Computed values

r²SCAN shifted to the HSE06 gap gives Hg₂Pt₃O₈ in R3̄m a n_⊥c (λ = 589 nm) of 2.71 and a refractive index n in the crystallographic c direction at λ = 589 nm of 2.68. r²SCAN shifted to the HSE06 gap gives Zn₇V₃O₁₂(SO₄)(OH)₃ in P6₃mc a n_⊥c (λ = 589 nm) of 2.00 and a refractive index n in the crystallographic c direction at λ = 589 nm of 1.98. r²SCAN+rVV10 shifted to the HSE06 gap gives Cd₂ZnTe₃ in Cc a refractive index (589 nm, 15° from c) of 3.04, a real part of the refractive index at 589 nm with the electric field 34° off the a axis of 3.05 and a refractive index for 589 nm light polarised parallel to the b-axis of 3.05. r²SCAN shifted to the HSE06 gap predicts that Cs₃ScTa₂O₈ in P3̄m1 has a n_⊥c (λ = 589 nm) of 1.82 and a refractive index n in the crystallographic c direction at λ = 589 nm of 1.83.